DFT results

Formula  System  Method  Remark  Result
c-elemental silicon  N at a substitutional site adjacent to interstitial O, charge 0, C1 symmetry, local vibrational mode: the 4th highest of 4  r2SCAN  -  harmonic vibrational frequency 631 cm-1; harmonic wavenumber after ¹⁶O → ¹⁸O isotopic substitution of the defect's oxygen 627 cm-1; harmonic frequency ω with nitrogen-15 substituted for the defect's nitrogen-14 atom 630 cm-1
α-cristobalite SiO2(101) with 4.9 single silanols per nm²  band of the O-H stretch of OH bonded to Hf and Si (one mode per cell) at the reacting site after the step Hf-O-H* + SiH3(NiPr2) → Hf-O-SiH3* + HNiPr2 (earlier: HfCl4 binds at O-H and loses Cl as HCl, then H2O replaces the grafted group's Cl with OH, releasing HCl (three times)), 1.6 nm² cell  rev-vdW-DF2  such values missed their lab check in r2SCAN+rVV10; the product may have lower forms  harmonic frequency 3575 cm-1